formula	case	theory	remark	Ga 2p BE shift vs. mean Ga BE of the defect-free film [eV]
a-InGaZnO4 at a low density of 5.24 g/cm³	Ga atom (neighbours O at 1.82, 1.83 and 1.86 Å; H at 1.62 Å; nearest metal Ga at 3.06 Å; 1.62 Å from the defect) at an O vacancy holding two H (charge +2; as one H on metal and a hydroxyl; the missing O was bonded to 2 In and 1 Ga; nearest metals Ga at 1.8 Å, In at 2.3 Å, In at 2.4 Å, Ga at 3.2 Å and In at 3.4 Å)	HSE06 ΔSCF on r²SCAN geometries	not checked against measurements; a learned potential made the glass; without the cell's charged background, about 0.2 eV higher per unit of positive charge	0.46